According to r2SCAN meta-GGA, Co2Ni3Pd3 [P2/m] (+2% uniaxial strain along [010]) has a calculated energy band gap of 0.0 eV. According to r2SCAN meta-GGA, NaLi2CrF6 [R-3] (on the lattice of NaLi2MoF6) has a calculated energy band gap of 3.6 eV. At the rVV10 level, Sn2HfS4Se2 [C2/m] (on the lattice of Sn2PtS4Se2) shows a calculated energy band gap of 0.0 eV. According to r2SCAN meta-GGA, strontium cobalt tungstate (Sr2CoWO6) [Fm-3m] has a calculated energy band gap of 0.0 eV.